DFT results

r²SCAN+rVV10 gives Ba5Ga4Se10 (No. 42) an electron effective mass of 0.73 electron masses. r²SCAN+rVV10 gives Rb2B2P2S9 (No. 31) an electron effective mass of 0.98 electron masses. r²SCAN+rVV10 gives Fr2SeI4 (No. 139) an electron effective mass of 0.58 electron masses. r²SCAN gives Nd2SnS5 (No. 55) an electron effective mass of 0.22 electron masses.